DFT results

We ran r2SCAN+rVV10 on La3MgO (Pm-3m, cubic) and found that its La 5d orbital occupancy per atom is 2.2, its EF-referenced center of mass of the occupied La 5d partial DOS is -1.18 eV, its La 4f orbital occupancy per atom is 0.1, its EF-referenced center of mass of the occupied La 4f partial DOS is -2.04 eV, its O 2p orbital occupancy per atom is 4.7 and its EF-referenced center of mass of the occupied O 2p partial DOS is -5.20 eV.

We ran DFT-r2SCAN on CsIn(HPO4)2 (P-1) and found that its band-gap shift per unit pressure is 116 meV/GPa, its theoretical dE_g/d ln V is -5.80 eV, its theoretical direct band gap deformation potential ∂Eg,dir/∂ln V is -5.82 eV and its K is 50.2 GPa.

When Na2LiBiMg2O6 (C2/m) is calculated with DFT-r2SCAN, the hole effective mass at 13° from the normal to the ab plane is 2.6 m_0, the hole effective mass at 13° from the a axis is 5.9 m_0 and the hole effective mass along the b axis is 11 m_0.

When Ti3NbB4 (Pm, monoclinic) is calculated with DFT-r2SCAN, the interband ε2 at 3 eV is 16 and the interband ε2 at 5 eV is 11.

We ran DFT-r2SCAN on LuAg(CO3)2 (C2/c) and found that its n-type DOS effective mass is 0.81 m_0, its NC (300 K) is 1.8e+19 cm^-3, its energy separation to the next conduction band is 1.66 eV, its hole mass is 13 m_0, its density of states effective mass of holes is 15 m_0 and its effective valence band density of states (300 K) is 1.5e+21 cm^-3.

We ran DFT-r2SCAN on Th2CoAu (P2_1/m, monoclinic) and found that its Au 5d orbital occupancy per atom is 9.4 and its EF-referenced center of mass of the occupied Au 5d partial DOS is -5.41 eV.

We ran DFT-r2SCAN on La2AgSn2 (P4/mbm, tetragonal) and found that its E_f is -0.7 eV per atom.

When ordered Ga0.75Al0.25Se (P6_3mc, hexagonal) is calculated with r2SCAN+rVV10, the E_f is -0.7 eV per atom.

We ran DFT-r2SCAN on HfCuSi (Pnma, orthorhombic) and found that its E_f is -0.6 eV per atom.

We ran DFT-r2SCAN on Ni2InGa (P4/mmm) and found that its size of the In NMR quadrupolar coupling CQ is 64.2 MHz, its position of the highest-frequency peak in the indium NQR spectrum is 10.7 MHz, its EFG tensor eigenvalue Vzz for Ga is 1.36 ×10²¹ V/m², its η of the EFG at Ga is 0.00, its size of the Ga NMR quadrupolar coupling CQ is 5.63 MHz and its position of the highest-frequency peak in the gallium NQR spectrum is 2.81 MHz.

We ran DFT-r2SCAN on Y3Rh2AuZn3 (P-62m, hexagonal) and found that its real relative permittivity (n² − k²) at 633 nm is -3.1 and its ε2 at 633 nm is 17.

When FrZn2Br5 (P2_1/m, monoclinic) is calculated with r2SCAN+rVV10, the theoretical band gap is 3.7 eV.